{"formula": "rhombohedral PtPd₂Te₃Se₃", "sg": "R3", "xc": "TM", "remark": "doubtful: it includes the strain energy of another functional's geometry", "formation energy per atom [eV/atom]": -0.32}
{"formula": "monoclinic Ti₂V₄MoWSi₄", "sg": "Cm", "xc": "HISS+SOC", "DOS within ~0.4 eV of EF [states/eV per atom]": 0.397}
{"formula": "orthorhombic AgCNSe", "sg": "Pnnm", "case": "at the lattice parameters of AgCNS", "xc": "DFT-HSE06", "computed minimum direct energy gap [eV]": 3.101, "median energy of optical transitions [eV]": 7.659}
{"formula": "rhombohedral Mg₃Zn₄Se₇", "sg": "R3m", "xc": "DFT-PBEsol", "K0 [GPa]": 56}
{"formula": "monoclinic Cd₂Ta₂O₇ (cadmium pyrotantalate)", "sg": "C2/m", "xc": "DFT-r2SCAN", "formation energy per atom [eV/atom]": -2.44}
{"formula": "tetragonal FeCo₂InN", "sg": "P4/mmm", "xc": "AM05", "DOS within ~0.2 eV of EF [states/eV per atom]": 1.118, "spin polarization near EF [%]": -40.41, "largest local spin magnetic moment μ_spin [Bohr magnetons]": 1.624}
{"formula": "orthorhombic B₆NP₅", "sg": "Pmm2", "case": "(001) biaxial strain, ε = +1.5%", "xc": "TASK", "directional harmonic mean hole mass ⟨1/mh*⟩⁻¹ [m_e]": 0.254, "median energy of optical transitions [eV]": 7.019}
{"formula": "Sr4Au2O", "sg": "P21/m", "case": "on the lattice of Ba4Au2O", "xc": "MS-B86bl", "DOS within ~0.4 eV of EF [states/eV per atom]": 0.515}
{"formula": "tetragonal Ge₂SnS₂Te", "sg": "I4/mmm", "xc": "DFT (LDA)", "remark": "doubtful: it includes the strain energy of another functional's geometry", "formation energy per atom [eV/atom]": -0.26}
{"formula": "tetragonal RuAl₂", "sg": "I4/mmm", "case": "(100) biaxial strain, ε = -0.75%", "xc": "DFT-r2SCAN", "cell volume per atom [Å3/atom]": 13.6}
{"formula": "orthorhombic Pb₃HgSe₂Te₂", "sg": "Amm2", "xc": "DFT-r2SCAN", "median energy of optical transitions [eV]": 2.655}
{"formula": "MgGeO3", "sg": "R3", "case": "-3.6% biaxial strain in the (0001) plane", "xc": "DFT-PBEsol", "average electron effective mass [m_e]": 0.34}
{"formula": "Fe6Co", "sg": "R-3m", "case": "at 1.5 GPa", "xc": "HSEsol", "computed bandgap energy [eV]": 0.00}
{"formula": "VOCl (vanadium(III) oxychloride)", "case": "sheet", "xc": "DFT-HSE06", "computed bandgap energy [eV]": 2.46}
{"formula": "trigonal Ta₃Nb₂CrC₆", "sg": "P3m1", "case": "-4.5% uniaxial strain parallel to [11̄00]", "xc": "DFT-PBEsol", "cell volume per atom [Å3/atom]": 10.4}
{"formula": "rhombohedral Hg₂Zn₂S₃Se", "sg": "R3m", "xc": "PET-MAD-S 1.6+D3(BJ) (machine-learned potential)", "remark": "without LO-TO splitting", "highest optical phonon frequency at Γ [cm-1]": 326}
{"formula": "orthorhombic Ga₄AlAsP₄", "sg": "Imm2", "xc": "DFT-PBEsol", "directional harmonic mean hole mass ⟨1/mh*⟩⁻¹ [m_e]": 0.222}
{"formula": "orthorhombic NaO (sodium peroxide)", "sg": "Cmce", "xc": "TASK", "directional harmonic mean hole mass ⟨1/mh*⟩⁻¹ [m_e]": 3.186}
{"formula": "rhombohedral In₂MoWN₆", "sg": "R3", "xc": "optB88-vdW", "remark": "doubtful: it includes the strain energy of another functional's geometry", "formation energy per atom [eV/atom]": -0.36}
{"formula": "orthorhombic Zr₂N₂Te", "sg": "Immm", "xc": "AM05", "median energy of optical transitions [eV]": 3.692}
{"formula": "rhombohedral Sc₂SeTe₂", "sg": "R3m", "xc": "rev-vdW-DF2", "remark": "doubtful: the gap is so narrow that the bands may be inverted", "directional harmonic mean hole mass ⟨1/mh*⟩⁻¹ [m_e]": 0.258}
{"formula": "SnSiGeO6", "sg": "P1", "case": "+0.8% biaxial strain in the (010) plane", "xc": "DFT-r2SCAN", "average electron effective mass [m_e]": 0.48}
{"formula": "triclinic SrCaMoO₅", "sg": "P1", "xc": "DFT-r2SCAN", "ρ [g cm⁻³]": 3.892, "mean nearest-neighbour (NN) spacing [Å]": 1.975, "a-axis length [Å]": 4.516, "unit-cell parameter b [Å]": 5.693, "lattice constant c [Å]": 6.101, "average of the 5 shortest interatomic distances from the Mo site [Å]": 1.866}
{"formula": "Sc2InS", "sg": "R-3m", "case": "+1.5% uniaxial strain along [1-100]", "xc": "DFT-r2SCAN", "a-axis length [Å]": 3.610, "lattice constant c [Å]": 22.55, "ρ [g cm⁻³]": 4.677, "mean nearest-neighbour (NN) spacing [Å]": 2.680, "d_min(S–first shell) [Å]": 2.547, "longest S bond length in the first coordination shell [Å]": 2.558}